First-principles data

| compound | functional | remark | result |
|---|---|---|---|
| tetragonal CaWO4 (101) covered by tetragonal YSi2 (101) | r²SCAN+rVV10 | this method failed a lab check: work of separation | separation work 0.76 J/m2 |
| CuPd (110) bonded to Mo2C (110) (ζ-Fe2N type) | r²SCAN+rVV10 | - | ideal work of separation (W_sep) 3.75 J/m2; adhesion work (no more than twice the surface energy of the metal) 3.75 J/m2; Young's contact angle 23 deg; interfacial separation 1.71 angstrom |
| tetragonal Zr3GeO8 (001) covered by rhombohedral CaCN2 (01-12) | r²SCAN+rVV10 | - | separation work 1.09 J/m2; shortest interatomic distance across the interface 2.24 angstrom; potential step due to the interface dipole -1.14 eV |
| Ni (111) bonded to Mo2N (001) (anti-anatase type) | r²SCAN+rVV10 | this method failed its lab check | ideal work of separation (W_sep) 3.79 J/m2; adhesion work (no more than twice the surface energy of the metal) 3.79 J/m2; Young's contact angle 58 deg |
| La (001) bonded to BaO-terminated BaZrO3 (001) (cubic perovskite type) | r²SCAN+rVV10 | this method failed its lab check | ideal work of separation (W_sep) 1.13 J/m2; adhesion work (no more than twice the surface energy of the metal) 1.13 J/m2; Young's contact angle 70 deg |
| orthorhombic HfSi (001) covered by cubic NiAl (110) | r²SCAN+rVV10 | - | separation work 2.63 J/m2; shortest interatomic distance across the interface 2.24 angstrom; work function of NiAl minus that of HfSi 1.08 eV |
| P-3m1 Ba5Ta4O15(0001) on P63/mmc MoS2(0001) | r²SCAN+rVV10 | - | separation work 0.38 J/m2; shortest interatomic distance across the interface 3.47 angstrom; potential step due to the interface dipole -0.72 eV |
| orthorhombic BaZnF4 (110) covered by hexagonal Si3N4 (10-10) | r²SCAN+rVV10 | - | separation work 1.78 J/m2; shortest interatomic distance across the interface 1.59 angstrom; potential step due to the interface dipole 0.45 eV |
| cubic ZrO2 (110) covered by tetragonal AlInAs2 (100) [zincblende (110)] | r²SCAN+rVV10 | - | separation work 1.21 J/m2; shortest interatomic distance across the interface 1.72 angstrom; potential step due to the interface dipole 2.46 eV |
| Pb (111) bonded to TaC (001) (rock salt type) | r²SCAN+rVV10 | - | ideal work of separation (W_sep) 1.05 J/m2; adhesion work (no more than twice the surface energy of the metal) 0.93 J/m2; Young's contact angle 0 deg; interfacial separation 2.80 angstrom |
| cubic ZnTe (110) covered by rhombohedral NiS (11-20) | r²SCAN+rVV10 | this method failed a lab check: work of separation | separation work 0.38 J/m2 |
| Ni (111) bonded to In2O3 (11−20) (corundum structure) | r²SCAN+rVV10 | this method failed a lab check: a work of adhesion's change between two substrates | ideal work of separation (W_sep) 1.84 J/m2; adhesion work (no more than twice the surface energy of the metal) 1.84 J/m2; Young's contact angle 105 deg |
| P-31c Ti6O(0001) on P63/mmc BN(0001) | r²SCAN+rVV10 | this method failed a lab check: work of separation | separation work 1.00 J/m2 |
| trigonal HfSe2 (0001) covered by cubic Rh (100) | r²SCAN+rVV10 | this method failed a lab check: work of separation | separation work 1.45 J/m2 |
| orthorhombic ScAlN2 (010) [wurtzite (10-10)] covered by orthorhombic NiSi (001) | r²SCAN+rVV10 | this method failed a lab check: work of separation | separation work 3.79 J/m2 |
| Pm-3m NiAl(110) on P6/mmm YSi2(11-20) | r²SCAN+rVV10 | - | separation work 2.10 J/m2; shortest interatomic distance across the interface 2.25 angstrom; work function of NiAl minus that of YSi2 1.14 eV |
| orthorhombic Sb2Se3 (100) covered by orthorhombic SrN6 (011) | r²SCAN+rVV10 | - | separation work 0.25 J/m2; shortest interatomic distance across the interface 3.24 angstrom; potential step due to the interface dipole 0.13 eV |
| Al3Sc(111) on B-ended ScB2(11−21) (aluminium diboride structure) | r²SCAN+rVV10 | - | ideal work of separation (W_sep) 3.35 J/m2; adhesion work (no more than twice the surface energy of the metal) 3.00 J/m2; Young's contact angle 0 deg; interfacial separation 1.48 angstrom |
| R-3m YOF(0001) on Fdd2 PdF4(110) | r²SCAN+rVV10 | - | separation work 0.41 J/m2; shortest interatomic distance across the interface 2.29 angstrom; potential step due to the interface dipole -1.80 eV |
| rhombohedral MoS2 (0001) covered by hexagonal MoP (0001) | r²SCAN+rVV10 | this method failed a lab check: work of separation | separation work 2.53 J/m2 |
| Mo(110) on SnO2-ended BaSnO3(001) (cubic perovskite structure) | r²SCAN+rVV10 | this method failed its lab check | ideal work of separation (W_sep) 2.55 J/m2; adhesion work (no more than twice the surface energy of the metal) 2.55 J/m2; Young's contact angle 104 deg |
| rhombohedral RbSmSe2 (10-14) covered by hexagonal MoP (10-11) | r²SCAN+rVV10 | this method failed a lab check: work of separation | separation work 1.39 J/m2 |
| tetragonal TaNi2 (112) covered by cubic ZrN (100) | r²SCAN+rVV10 | - | separation work 4.19 J/m2; shortest interatomic distance across the interface 2.02 angstrom; work function of ZrN minus that of TaNi2 -1.80 eV |
| cubic ZrB12 (100) covered by tetragonal TaAs (001) | r²SCAN+rVV10 | - | separation work 2.45 J/m2; shortest interatomic distance across the interface 2.11 angstrom; work function of TaAs minus that of ZrB12 -0.50 eV |